LAK on r2SCAN geometries gives a Zn atom (bonded to 5 O; 2.72 Å from the defect) at interstitial H (charge -1; as a hydroxyl; nearest metals Zn at 2.5 Å, In at 2.5 Å, In at 2.7 Å, Zn at 2.7 Å and Zn at 2.8 Å) in a-InGaZnO4 (cooling rate 270 K/ps) (remark: such values missed their lab check; a learned potential made the glass; the structure isn't a minimum in HSE06; it may ionize in a larger cell; metals trap two of the electrons, and in HSE06 such forms are almost never as stable as charge +1; includes a lasting rearrangement of the glass) a ⁶⁷Zn NMR quadrupolar coupling parameter C_Q of -11.0 MHz.
r2SCAN with HSE06 band edges gives a sodium-for-boron substitution in cubic BP (dopant-favourable growth limit, (Δμ_Na, Δμ_B) = (-0.43, -0.37) eV with respect to the elements) (remark: not converged with the cell's size; not checked against measurements) a formation energy at the VBM for charge state +2 of 5.71 eV, a formation energy at the VBM for charge state +1 of 5.86 eV, a formation energy at the VBM for charge state 0 of 6.54 eV, a formation energy at the VBM for charge state -1 of 7.97 eV, a formation energy at the VBM for charge state -2 of 9.92 eV and a defect formation enthalpy with the Fermi energy at midgap of 6.54 eV.
r2SCAN+rVV10//rev-vdW-DF2 gives the reaction Ir(C2H4)2Cp(g) + 9 HCOOH(g) → Ir(s) + 18 CO(g) + 31/2 H2(g) (remark: this method missed its lab check, putting depositions too far uphill) an electronic reaction energy ΔEr of 23.05 eV, a Gibbs free energy change at 200 °C for gaseous reactants and products each at 1 bar of 3.68 eV, a Gibbs free energy change at 300 °C for gaseous reactants and products each at 1 bar of 0.46 eV and a Gibbs free energy change at 400 °C for gaseous reactants and products each at 1 bar of -2.78 eV.
PBEsol on rescaled r2SCAN geometries gives a suspended (111)-oriented film, 1.81 nm in thickness, of RuAl in #221 (21 atomic planes, top and bottom surfaces terminated by aluminum) (remark: this method missed its lab check on elements' work functions) a work function of 4.53 eV.
harmonic transition-state theory on rev-vdW-DF2 predicts that the step in which adsorbed CH2CHCHCH and adsorbed O react to give adsorbed CH2CHCHC and adsorbed OH on Ru(10-11) (remark: this method missed its lab check on barriers) has a log10 of the forward rate constant in s⁻¹ at 200 °C, per site at unit coverages of 2.2, a log10 of the forward rate constant in s⁻¹ at 300 °C, per site at unit coverages of 4.2, a log10 of the forward rate constant in s⁻¹ at 400 °C, per site at unit coverages of 5.5 and a log10 of the backward rate constant in site⁻¹ s⁻¹ at 300 °C and unit coverages of 3.3.
r2SCAN+rVV10//rev-vdW-DF2 gives the reaction CoCp2(g) + 5 H2(g) → Co(s) + 2 CH3CHCH2(g) + 2 C2H4(g) (remark: this method missed its lab check, putting depositions too far uphill) an electronic reaction energy ΔEr of -2.25 eV, a Gibbs free energy change at 200 °C for gaseous reactants and products each at 1 bar of -0.91 eV, a Gibbs free energy change at 300 °C for gaseous reactants and products each at 1 bar of -0.80 eV and a Gibbs free energy change at 400 °C for gaseous reactants and products each at 1 bar of -0.67 eV.
binary-encounter-Bethe (BEB) theory on Hartree-Fock orbitals with an ωB97M-V threshold gives gaseous [InF3]2 (name: indium trifluoride dimer) (remark: not checked against measurements; its ionization threshold is unsure) a total electron impact ionisation cross-section at 200 eV of 11.4 Å², a total electron impact ionisation cross-section at 500 eV of 7.92 Å² and a total electron impact ionisation cross-section at 1000 eV of 5.15 Å².
LAK + defect scattering theory predicts that off-center H_Si in MoSi2 in #139 (remark: not checked against measurements; only the initial slope, as a whole at.% may add far less; may not be converged with the cell's size) has a direction-averaged residual resistivity per atomic percent in the dilute limit of 219 μΩ cm per at.%.
rev-vdW-DF2//r2SCAN+rVV10 predicts that the reaction Ga* + 3 F* + 2 Sn(acac)2(g) → Ga vacancy + GaF(acac)2(g) + 2 SnF(acac)(g) at a top Ga atom (originally bonded to 3 F and 2 O) on fluorinated β-Ga2O3(010), with 11.6 F per nm² (1.37 nm² cell) (remark: r2SCAN+rVV10 missed its lab check on which materials etch; the surface is metastable, as it has a lower form) has an overall reaction energy, normalised to the number of atoms removed of 2.62 eV.
ωB97M-V//ωB97X-D3(BJ) gives the gas-phase dissociative ionization e⁻ + Hf(OEt)2 → Hf(OEt)⁺ + OEt + 2 e⁻ (remark: not checked against measurements; a structure keeps a stray imaginary mode) a thermodynamic threshold (T = 0 K) of 11.12 eV.
scalar-relativistic LDA predicts that an isolated pair of neutral Ge and Ag atoms (lowest electronic state found, relative to the separate atoms) (remark: not checked against measurements) has an interatomic potential energy U(r) at r = 0.3 Å of 9284.3 eV, an interatomic potential energy U(r) at r = 0.35 Å of 6201.8 eV, an interatomic potential energy U(r) at r = 0.4 Å of 4341.6 eV, an interatomic potential energy U(r) at r = 0.45 Å of 3122.0 eV, an interatomic potential energy U(r) at r = 0.5 Å of 2220.2 eV and an interatomic potential energy U(r) at r = 0.6 Å of 1186.5 eV.
PBE0-D3(BJ)//ωB97X-D3(BJ) predicts that the gas-phase dissociative ionization e⁻ + SnCl2(OMe) → SnCl(OMe) + Cl⁺ + 2 e⁻ (remark: not checked against measurements) has a thermodynamic threshold (T = 0 K) of 14.85 eV.
scalar-relativistic ωB97M-V gives an isolated pair of neutral Zn and Hf atoms (lowest electronic state found, spin-unrestricted) (remark: unlike r2SCAN's) a net unpaired electron count at an internuclear distance of 1.8 Å of 2 and a net unpaired electron count at an internuclear distance of 2 Å of 2.
ωB97M-V//ωB97X-D3(BJ) gives the reaction SnCl3I(g) + e⁻ → SnCl3⁻(g) + I(g) (remark: not checked against measurements) a thermodynamic threshold (T = 0 K) of -1.75 eV.
PBEsol on r2SCAN+rVV10 geometries gives an unsupported (100) nanosheet comprising 6 cationic layers of orthorhombic Pca21-Hf0.5Zr0.5O2 (polar axis c, Hf and Zr in alternate planes, 1×2 cell, bare, doped with 2 La for Hf and 1 O vacancy per 51 Å² cell, dopants in the outermost cation layer at the face with the lower vacuum level before doping) (remark: the same calculation in r2SCAN+rVV10 missed its lab check; the doped film is only metastable; the doped film is only metastable with the dopants in the middle) an E_seg(La) relative to mid-slab sites (negative if the segregated site is preferred) of -1.252 eV per La.
PBEsol ΔSCF on r2SCAN+rVV10 geometries gives a C atom (in CO; bonded to O, and to 2 Si of the surface) of reacted CO (inserted into a surface Si-Si bond) on F-covered Si(100)-p(2×1) with all dimers doubly occupied (one F per dimer Si) (adsorbate coverage of 0.85 per nm²) (remark: other products may be lower; less sure, as electrons probably drifted into a level that the hole pulls down) a C 1s core-electron binding energy (CEBE) from the adsorbate-free substrate's vacuum level on a scale anchored to one measured line of 291.67 eV.
B2GP-PLYP-D3(BJ)//ωB97X-D3(BJ) gives the gas-phase electron-impact dissociative ionization e + TiCl4(NH3) → TiCl3(NH3)⁺ + Cl + 2e (remark: not checked against measurements) a thermodynamic threshold (T = 0 K) of 10.56 eV.
ωB97M-V/SMD//B3LYP-D4 with no outer waters gives aqueous [Cu(C6H5O)(H2O)5]⁺ (octahedral, doublet, ligand bound by 1 phenolic O; ligand, in any protonation state: phenolate) a Wiberg bond order from Cu to the ligand's phenolic O of 0.33, a Cu–Ow Wiberg bond index (min) of 0.09 and a maximum copper–water bond order (Wiberg) of 0.15.
PBEsol on HSE06 geometries predicts that a tin-for-aluminum substitution in alpha-Al2O3 (charge 0, spin 1/2, about C3 symmetry, nucleus: O with 3 Al at 1.82 to 1.93 Å and 1 Sn at 2.07 Å, 2.07 Å from the atom with the most spin, mean of 3 alike) (remark: this charge is never the stable one) has an isotropic hyperfine interaction with the oxygen-17 nucleus of -123 MHz, an anisotropic ¹⁷O hyperfine coupling constant b (A∥ = a + 2b) of -20.6 MHz, a quadrupolar coupling constant χ of oxygen-17 of 1.91 MHz and a net spin within the atom's Voronoi cell of 0.132 electrons.
HSE06 on r2SCAN+rVV10 geometries predicts that polar orthorhombic (Pca21) ZrO2 with Ga on 3.12% of the cation sites and Ta on 3.12% of the cation sites (stress-free, one quasi-random Zr30GaTaO64 cell, uniform polarization reversal with oxygen crossing the cation planes, through Pbcm) has a calculated electronic band gap (at the transition state) of 5.28 eV.
LDA gives rutile TiO2 with 2 La for Ti and 2 interstitial H in 8 formula units (lowest arrangement found, stress-free, space group P-1, the ideal rutile cell's axes a ≤ b, single domain at 0 K and fixed strain) (remark: the same calculation in r2SCAN+rVV10 missed its lab check; the rutile cell is probably only metastable; the rutile cell is partly reconstructed; functionals disagree on whether it's polar; undoped rutile TiO2 comes out much too soft) an effective k value along c over ±1 MV/cm of 69.2, a change in c-axis polarization from 0 to 1 MV/cm of 6.04 μC/cm² and an energy stored per unit volume in a 1 MV/cm field parallel to c of 2.96 J/cm³.
scalar-relativistic ωB97M-V gives the cesium–lutetium neutral-atom pair in isolation (lowest-lying state found, central collision (b = 0), energy in the centre-of-mass frame) (remark: not checked against measurements) a closest-approach distance at 1000 eV of 0.745 Å and a closest-approach distance at 3000 eV of 0.550 Å.
vdW-DF2 gives HfCl4 adsorbed on θ-TaN(0001), with a full layer of NH in the places of the next N (coverage 1.12 per nm², intact) (remark: an idealized termination) a shortest interfacial Hf-N bond, adsorbate Hf to substrate N of 2.38 Å.
rev-vdW-DF2 gives the reaction Rh(acac)(cod)* → Rh(cyclo[CH2CH2CHCHCH2CHCHCH])(acac)* + H* on Rh(111) precovered with 10.2 H per nm² (1.57 nm² cell, acac: acetylacetonate, cod: 1,5-cyclooctadiene) (remark: this method missed its lab check on clean surfaces' barriers) an activation energy from the adsorbed reactant of 0.92 eV.